Calculated properties

TiHf2Se3Te3 (P3m1) / DFT (LDA) (remark: doubtful: it includes the strain energy of another functional's geometry) / formation energy per atom -1.04 eV atom⁻¹
BiIrSr2O6 (P-1) / DFT-PBEsol (remark: not the ground state) / formation energy per atom -1.79 eV atom⁻¹
Mn4ZnSe2Te3 (I-4m2) / MACE-MPA-0 (machine-learned potential) / formation energy per atom -0.33 eV atom⁻¹
Ta9S8 (P1) / PET-OMat-S (machine-learned potential) / formation energy per atom -0.74 eV atom⁻¹
MgK2H4 (I4/mmm) / LAK / formation energy per atom -0.38 eV atom⁻¹
Au2BaO2 (I41/amd) / DFT-r2SCAN / formation energy per atom -1.31 eV atom⁻¹
SnNbS2Se2 (P-3m1) / HSE06+D3(BJ) (remark: doubtful: it includes the strain energy of another functional's geometry) / formation energy per atom -0.73 eV atom⁻¹
SnNiCo2 (P4/mmm) / MACE-MPA-0 (machine-learned potential) (remark: doubtful: it relaxed to a cell whose proportions differ from the given one's by over 8%) / formation energy per atom 0.03 eV atom⁻¹
MgGd3O (R-3m) / DFT-r2SCAN / formation energy per atom -1.24 eV atom⁻¹
SrKSb (P4/nmm) / AM05 / formation energy per atom -0.80 eV atom⁻¹
CdCuAgSiS4 (I-4) / AM05 (remark: doubtful: it includes the strain energy of another functional's geometry) / formation energy per atom -0.44 eV atom⁻¹
PdNiCo2 (P21/m) / BEEF-vdW (remark: doubtful: it includes the strain energy of another functional's geometry) / formation energy per atom 0.10 eV atom⁻¹